{"compound": "FeCoPt6Ni4", "space_group": "No. 139", "method": "PBEsol", "density [g/cm³]": 16.25, "mean distance to the nearest neighbour [Å]": 2.611, "lattice constant a [Å]": 3.781, "lattice constant c [Å]": 21.72, "mean distance from Co to its 12 nearest neighbours [Å]": 2.640, "mean distance from Fe to its 12 nearest neighbours [Å]": 2.640}
{"compound": "CoCu2Au3In6", "space_group": "P2/m", "method": "PBE", "density [g/cm³]": 9.607, "mean distance to the nearest neighbour [Å]": 2.732, "lattice constant a [Å]": 5.474, "lattice constant b [Å]": 9.341, "lattice constant c [Å]": 5.618, "β of the conventional cell [°]": 118.1}
{"compound": "Pb4SnTe4S", "space_group": "No. 12", "method": "PBEsol", "density [g/cm³]": 7.915, "mean distance to the nearest neighbour [Å]": 3.061, "lattice constant a [Å]": 14.77, "lattice constant b [Å]": 4.458, "lattice constant c [Å]": 10.90, "β of the conventional cell [°]": 119.5}
{"compound": "Sb8Te5S7", "space_group": "No. 6", "method": "PBE+D3(BJ)", "density [g/cm³]": 5.623, "mean distance to the nearest neighbour [Å]": 2.649, "lattice constant a [Å]": 11.21, "lattice constant b [Å]": 4.001, "lattice constant c [Å]": 12.09, "β of the conventional cell [°]": 91.07}